According to PBEsol, HfSrSb2Te2 [#99] (ε_biax = -2.25% in the (100) plane) has a V/N of 27.0 Å3/atom.
At the LDA level, a nanosheet of PtZrS2Se2 (under an in-plane biaxial strain of +0.75%) shows a calculated smallest valence-to-conduction band gap at the same k-point of 0.952 eV.
According to HSE06@PBE, Ca2PBr [#187] has a calculated Eg of 2.07 eV.
According to TPSS, Tl5Cl4I [#123] has a me* of 0.30 m_0.
At the r2SCAN+D3(BJ) level, In3PAsSb [Imm2] (remark: without LO-TO splitting) shows a maximum zone-center phonon frequency (no LO-TO splitting) of 294 cm-1.
According to r2SCAN, CuPt-ordered In2PAs [R3m] (+1.5% biaxial strain in the (10-10) plane) has an energy relative to the unstrained structure of 4.364 meV per atom and a mean in-plane stress σ∥ (positive = tensile) of 1.705 GPa.
According to PBE, Zn2CuO3 [#156] has a V/N of 12.2 Å3/atom.
At the PET-OMat-S (machine-learned potential) level, Ni4GeSi3 [#146] ((0001) biaxial strain, ε∥ = +2.4%, ε⊥ = 0) shows an energy relative to the unstrained structure of 14.18 meV per atom and a mean in-plane stress σ∥ (positive = tensile) of 7.453 GPa.